Calculated properties

Cu2MnIn (Fm-3m) by r2SCAN -> site-resolved magnetic moment (Mn) 3.98 μ_B, site-resolved magnetic moment (In) -0.04 μ_B
PbBAsO5 (P3_1, #144) by r2SCAN -> highest thickness-shear piezoelectric coupling K² 0.5 %, largest thin-film piezoelectric coefficient e31,f 0.29 C m⁻², highest piezoelectric harvester figure of merit 0.52 GPa